Task: estimate the PET-OMat-S (machine-learned potential) result for the titanium chromium germanide TiCr6Ge6 in #191.
Answer: Voigt–Reuss–Hill shear modulus 99.09 GPa, Hill Young's modulus EH 247.2 GPa, C11 282.6 GPa, C12 103.8 GPa, C13 89.60 GPa and C33 340.2 GPa

Q: What does SevenNet-l3i5 (machine-learned potential) give for ordered Sc3Sn0.5Ge0.5Se2 in #12?
A: The Voigt–Reuss–Hill shear modulus is 31.19 GPa, the Hill Young's modulus EH is 82.57 GPa, the Hill-averaged Poisson ratio is 0.324, the vL (polycrystal) is 4.884 km/s, the shear sound speed (polycrystalline) is 2.493 km/s and the Debye characteristic temperature from elastic data is 299.4 K.